Ir2B3(10-10) (space group P63/mmc), 5.4 Å film | r2SCAN meta-GGA | average distance from each atom to its closest neighbor: 2.012 angstrom | distance between the top and bottom atomic planes of the slab: 3.503 angstrom | separation of the closest pair of atoms: 1.851 angstrom
IrCo3Ni2(11-20) (space group P3m1), 7.7 Å film | DFT (PBEsol) | average distance from each atom to its closest neighbor: 2.384 angstrom | distance between the top and bottom atomic planes of the slab: 6.567 angstrom | separation of the closest pair of atoms: 2.332 angstrom
V4GaGeC2(11-20) (space group P-6m2), 4.4 Å film | r2SCAN meta-GGA | average distance from each atom to its closest neighbor: 2.086 angstrom | distance between the top and bottom atomic planes of the slab: 2.950 angstrom | separation of the closest pair of atoms: 1.919 angstrom
VMoAs4(010) (space group Cm), 4.9 Å film | r2SCAN meta-GGA | average distance from each atom to its closest neighbor: 2.494 angstrom | distance between the top and bottom atomic planes of the slab: 3.785 angstrom | separation of the closest pair of atoms: 2.423 angstrom
ScPd2Cu(100) (space group I4/mmm), 8.0 Å film | r2SCAN meta-GGA | average distance from each atom to its closest neighbor: 2.682 angstrom | distance between the top and bottom atomic planes of the slab: 6.055 angstrom | separation of the closest pair of atoms: 2.666 angstrom
CaPd2Sb(001) (space group Pnma), 9.1 Å film | r2SCAN meta-GGA | average distance from each atom to its closest neighbor: 2.725 angstrom | distance between the top and bottom atomic planes of the slab: 8.188 angstrom | separation of the closest pair of atoms: 2.559 angstrom
Sr2TcO4, (001) film, about 13 Å thick, with Pb for the outermost Sr | DFT (PBEsol) | average distance from each atom to its closest neighbor: 2.147 angstrom | thickness between the outermost atoms: 10.54 angstrom | substituent–host nearest-neighbor distance in the film: 2.711 angstrom
Ag2S(001) (space group P212121), 3.5 Å film | r2SCAN meta-GGA | average distance from each atom to its closest neighbor: 2.447 angstrom | distance between the top and bottom atomic planes of the slab: 2.254 angstrom | separation of the closest pair of atoms: 2.425 angstrom
LaCrOSe2(010) (space group C2/m), 7.7 Å film | r2SCAN meta-GGA | average distance from each atom to its closest neighbor: 2.289 angstrom | distance between the top and bottom atomic planes of the slab: 6.149 angstrom | separation of the closest pair of atoms: 1.940 angstrom
TiMnGaC(10-10) (space group P63mc), 7.7 Å film | DFT (PBEsol) | average distance from each atom to its closest neighbor: 2.095 angstrom | distance between the top and bottom atomic planes of the slab: 6.899 angstrom | separation of the closest pair of atoms: 1.868 angstrom
KTlI2 (space group R-3m), (11-20) surface, 4.9 Å film | HSE06 hybrid DFT | average distance from each atom to its closest neighbor: 3.290 angstrom | distance between the top and bottom atomic planes of the slab: 2.300 angstrom | separation of the closest pair of atoms: 3.248 angstrom
anatase HfO2(110), 4.2 Å film | r2SCAN meta-GGA | average distance from each atom to its closest neighbor: 1.950 angstrom | distance between the top and bottom atomic planes of the slab: 2.905 angstrom | separation of the closest pair of atoms: 1.912 angstrom